Simulation summary

CsRb3Cu2Sn2 [Pm], -0.5% biaxial strain in the (010) plane by DFT (PBEsol) → lattice constant a 6.176 Å, lattice constant b 6.739 Å, lattice constant c 7.927 Å, density 4.117 g/cm³, mean distance to the nearest neighbour 3.065 Å, shortest distance from Sn to its first shell of neighbours 2.481 Å
BaCu₂GeSn [I4mm, tetragonal], +1.2% biaxial strain parallel to (001) by r2SCAN meta-GGA → strain normal to the (001) plane -1.183 %
O₁₂Sc₆W [R3̄, rhombohedral], ε_[11̄00] = -2%, uniaxial by r2SCAN meta-GGA → hole mass (harmonic mean over directions) 1.159 m_e, energy relative to the unstrained cell 2.742 meV/atom, uniaxial stress, positive in tension -3.641 GPa
Ba₂CoCu₂O₂Se₂ [I4/mmm, tetragonal] by DFT (PBEsol) → energy of formation -1.31 eV per atom
Ni₂W [Cmcm, orthorhombic], +1% biaxial strain parallel to (001) by DFT (PBEsol) → density of states within about 0.2 eV of the Fermi level 0.734 states/eV per atom, energy relative to the unstrained cell 3.814 meV/atom, mean in-plane stress, positive in tension 5.216 GPa
Ac2SiI2 [P-3m1] by DFT-LDA (remark: doubtful: the gap is so narrow that the bands may be inverted) → mean electron mass 0.25 electron masses
Al₇CoMoW₂ [Cm, monoclinic] by r²SCAN+rVV10 → energy of formation -0.14 eV per atom
LiNbRuSi [F4̄3m, cubic] by DFT (PBEsol) (remark: doubtful: the gap is so narrow that the bands may be inverted) → mean electron mass 0.30 electron masses
Li₅PTe [P4/mmm, tetragonal] by PET-OMat-S (machine-learned potential) → elastic constant C44 42.84 GPa, Poisson's ratio (Hill average) 0.168, longitudinal speed of sound in a polycrystal 5.167 km/s, transverse speed of sound in a polycrystal 3.263 km/s, elastic Debye temperature 415.1 K
Mn4HgO5 [I4/m], no spin by rSCAN → density of states within about 0.4 eV of the Fermi level 1.250 states/eV per atom
LiNbPt₂ [P4/mmm, tetragonal], +1% biaxial strain parallel to (001) by SevenNet-0 (machine-learned potential) → energy relative to the unstrained cell 1.747 meV/atom, mean in-plane stress, positive in tension 1.774 GPa
Ag₅Lu₄Zr [P4/mmm, tetragonal] by r2SCAN meta-GGA → bulk modulus 86 GPa
Pb₇S₃Se₃Te [R3m, rhombohedral], -2% biaxial strain parallel to (0001) by r2SCAN meta-GGA → volume 28.4 Å³ per atom
TaVN2 [P-3m1] by MACE-MPA-0 (machine-learned potential) → shear modulus (Hill average) 126.6 GPa, Young's modulus (Hill average) 334.5 GPa, elastic constant C11 506.6 GPa, elastic constant C12 232.3 GPa, elastic constant C13 204.7 GPa, elastic constant C33 514.0 GPa
Pt₃V₂ [Immm, orthorhombic], at 3 GPa by DFT (PBEsol) → volume 13.9 Å³ per atom
As₂Mg₂O₈Pb [R3̄, rhombohedral] by DFT (PBEsol) → volume 12.2 Å³ per atom